Computed values

DD-PBE0 on HSE06 geometries gives the sulfur-vacancy pair (SN–VGa) in hexagonal gallium nitride (charge 0, spin 1, about C1 symmetry, nucleus: Ga with 4 N at 1.93 to 1.97 Å, 1.93 Å from the atom with the most spin) a nuclear quadrupole coupling constant (NQCC) of gallium-69 of 16.6 MHz and a Voronoi atomic spin population ρ of -0.005 electrons.
DD-PBE0 on HSE06 geometries predicts that the carbon-carbon pair (CB–CB) in BN (boron nitride) in F-43m, #216 (charge +1, spin 1/2, about Cs symmetry, nucleus: N with 1 C at 1.42 Å and 2 B at 1.53 Å, 2.09 Å from the atom with the most spin) has a ¹⁴N isotropic hyperfine coupling constant of 69.5 MHz, a ¹⁴N anisotropic hyperfine constant b (A∥ = a + 2b) of 9.05 MHz and a Voronoi atomic spin population ρ of 0.158 electrons.